reactant complex of the gas-phase ligand exchange TaI5 + Al(N(CH3)2)3 → Ta(N(CH3)2)I4 + Al(N(CH3)2)2I, S = 0
functional: ωB97X-D3(BJ)
length of the Ta–I bond that is cleaved in the reaction: 2.66 Å
Ta-I Mayer bond order (bond broken by the reaction): 1.14
length of the Al–N bond that is cleaved in the reaction: 1.79 Å
Al-N Mayer bond order (bond broken by the reaction): 1.10
Ta-N internuclear distance for the bond formed in going from reactants to products: 4.14 Å
Ta–N Mayer BO (bond made in the reaction): 0.02

homogeneous gas reaction TaI5 + GeH2 → Ta(GeH2I)I4 (bond insertion)
functional: ωB97X-D3(BJ)
Ta–I bond distance (reacting bond, first reactant): 2.61 Å
Ta–I Mayer bond order in the first reactant (reacting bond): 1.26
Hirshfeld partial charge on the Ta atom of the first reactant: 0.34 e

product complex of the vapor-phase ligand redistribution TaH3I2 + SiH4 → TaH4I + SiH3I, S = 0
functional: ωB97X-D3(BJ)
length of the Ta–I bond that is cleaved in the reaction: 2.88 Å
Ta-I Mayer bond order (bond broken by the reaction): 0.45
length of the Si–H bond that is cleaved in the reaction: 1.83 Å
Si-H Mayer bond order (bond broken by the reaction): 0.33
Ta-H internuclear distance for the bond formed in going from reactants to products: 1.80 Å
Ta–H Mayer BO (bond made in the reaction): 0.59